Computed values

We ran rev-vdW-DF2 on the cyclo[CH(O)CHCHCHCH] surface species on molybdenum (111) and found that its net Bader charge of the adsorbate is -1.46 e, its Δφ on adsorption at 1.2 nm² per adsorbate is -0.20 eV and its upper end of the adsorbate's harmonic vibrational spectrum is 3034 1/cm. We ran rev-vdW-DF2 on BN(C(CH3)(NCH3))(CH3)* on Ru(10-15) and found that its net Bader charge of the adsorbate is -0.08 e, its Δφ on adsorption at 1.35 nm² per adsorbate is -1.02 eV and its upper end of the adsorbate's harmonic vibrational spectrum is 3061 1/cm.